| crystal | space group | system | theory | remark | result | experiment |
|---|---|---|---|---|---|---|
| ordered AgAlS0.5TeSe0.5 | C2 | - | hybrid DFT (HSE06) | - | formation energy -0.64 eV per atom | - |
| AgGaGeSe4 | I-4 | - | DFT-PBEsol | - | elastic constant C13 30.94 GPa; elastic constant C33 56.00 GPa; elastic constant C44 28.35 GPa; isotropic Poisson ratio (VRH) 0.268; speed of sound (longitudinal, polycrystalline) 3.371 km s⁻¹; transverse wave speed c_T in a polycrystalline solid 1.898 km s⁻¹ | - |
| La2ZnAl3 | R-3m | at the lattice parameters of Sc2ZnAl3 | DFT (r2SCAN) | - | softest optical mode frequency at q = 0 (negative if unstable) 132.5 cm⁻¹ | - |
| Cu2SbPS8 | C2 | - | HISS | - | calculated band gap E_g 1.94 eV | - |
| InGa6P4Sb3 | Cm | - | DFT-PBEsol | - | atomic volume 24.1 Å³/atom | - |
| CaMgSb | I4/mmm | - | DFT-PBEsol | - | electronic density of states near the Fermi level (within about 0.2 eV) 0.254 states/eV per atom; Hill-averaged shear modulus G_H 30.74 GPa; E_VRH 75.40 GPa; elastic constant C11 85.42 GPa; elastic constant C12 38.35 GPa; elastic constant C13 16.93 GPa | - |
| ZrNbCB | P4/mmm | - | WC | - | formation energy -0.63 eV per atom | - |
| 1T-tin diselenide | P-3m1 | ε_biax = +3% in the (0001) plane | r2SCAN+D3(BJ) | without LO-TO splitting | highest optical phonon frequency at Γ 236 cm⁻¹ | - |
| Ni2B (dinickel boride) | I4/mcm | -2.4% strain applied along the [001] axis | DFT (r2SCAN) | - | unit-cell edge length a 4.962 Å; lattice parameter c 4.113 Å; ρ 8.410 g/cm3; mean nearest-neighbor separation 2.095 Å; minimum first-shell distance around Ni 2.115 Å; maximum distance from Ni to its first-shell neighbors 2.642 Å | unstrained Ni2B (CuAl2 type, I4/mcm): a = 4.989, c = 4.246 Å (X-ray powder diffraction), density 7.9 g/cm³ |
| MgY3N | Pm-3m | - | DFT (LDA) | - | formation energy -0.89 eV per atom | - |
| ordered Mg1.5Zn0.5GeO4 | P-3m1 | - | DFT (r2SCAN) | - | formation energy -2.27 eV per atom | - |
| Al4BSb5 | Imm2 | - | BLYP | - | atomic volume 29.5 Å³/atom | - |